Computed values

DFT (r2SCAN) predicts that a neutral Hf-site vacancy in monoclinic Y2HfS5 in C2/m (Hf-rich growth conditions) has a ΔEf of 7.5 eV.
hybrid DFT (HSE06) gives a neutral O-site vacancy in monoclinic AgAlSi2O6 in C2/c (O-rich growth conditions) a ΔEf of 5.2 eV.
r2SCAN+rVV10 gives a neutral Cu-site vacancy in monoclinic CuHg2InSe4 in Cm (Cu-rich growth conditions) a ΔEf of 0.6 eV.
DFT (r2SCAN) gives a neutral O-site vacancy in orthorhombic Ta2Te2O11 in Pnma (O-rich growth conditions) a ΔEf of 2.4 eV.
DFT (r2SCAN) predicts that a neutral O vacancy in PbHfO3 in R3c (O-rich) has a ΔEf of 5.6 eV.
DFT (r2SCAN) gives a neutral O-site vacancy in trigonal CeSc2In9(BO3)12 in P3 (O-rich growth conditions) a ΔEf of 5.5 eV.
DFT (r2SCAN) gives a neutral Ga vacancy in Cu2Ga2TeSe3 in C2 (Ga-rich) a ΔEf of 2.1 eV.
r2SCANh predicts that a neutral O-site vacancy in monoclinic NiGe(OH)6 in P21 (O-rich growth conditions) has a ΔEf of 3.8 eV.
r2SCAN+rVV10 predicts that a neutral Bi-site vacancy in orthorhombic Bi2SiS4 in Ccce (Bi-rich growth conditions) has a ΔEf of 0.6 eV.
DFT (r2SCAN) predicts that a neutral La-site vacancy in rhombohedral NaLa2Pt3As3 in R-3c (La-rich growth conditions) has a ΔEf of 5.8 eV.
DFT (r2SCAN) gives a neutral Mn vacancy in Mn2Co5Si12 in P4/mmm (Mn-rich) a ΔEf of 0.1 eV.
DFT (r2SCAN) predicts that a neutral O-site vacancy in rhombohedral CuSc3O6 in R-3 (O-rich growth conditions) has a ΔEf of 2.4 eV.
r2SCAN+rVV10 predicts that a neutral Se-site vacancy in hexagonal Y2ZnSe4 in P63mc (Se-rich growth conditions) has a ΔEf of 3.8 eV.
DFT (r2SCAN) predicts that a neutral O-site vacancy in pyrochlore bismuth ruthenate (O-rich growth conditions) has a ΔEf of 1.6 eV.
DFT (r2SCAN) predicts that a neutral N-site vacancy in rhombohedral ScTiN2 in R-3m (N-rich growth conditions) has a ΔEf of 3.8 eV.
DFT (r2SCAN) predicts that a neutral Co-site vacancy in tetragonal Mn3Co4Al in I4/mmm (Co-rich growth conditions) has a ΔEf of 2.2 eV.
DFT (r2SCAN) predicts that a neutral Cu-site vacancy in cubic Cu2MoTe4 in I-43m (Cu-rich growth conditions) has a ΔEf of 1.2 eV.
r2SCAN+U predicts that a neutral O-site vacancy in rhombohedral Ba3NiO4 in R-3 (O-rich growth conditions) has a ΔEf of 4.0 eV.
r2SCAN+rVV10 predicts that a neutral S-site vacancy in monoclinic K3Sr16Sm5As2S22 in Cm (S-rich growth conditions) has a ΔEf of 5.3 eV.
DFT (r2SCAN) predicts that a neutral O-site vacancy in rhombohedral La7Al8ThO24 in R32 (O-rich growth conditions) has a ΔEf of 6.7 eV.
DFT (r2SCAN) predicts that a neutral O-site vacancy in cubic NaSr7Al4Nb4O24 in P-43m (O-rich growth conditions) has a ΔEf of 0.6 eV.
DFT (r2SCAN) gives a neutral O-site vacancy in monoclinic BiScO3 (bismuth scandate) in C2/c (O-rich growth conditions) a ΔEf of 4.6 eV.
r2SCAN+rVV10 gives a neutral K vacancy in K28H26O in R3m (K-rich) a ΔEf of 0.2 eV.
DFT-LDA predicts that a neutral In-site vacancy in rhombohedral In2Ti4N3 in R-3m (In-rich growth conditions) has a ΔEf of 1.2 eV.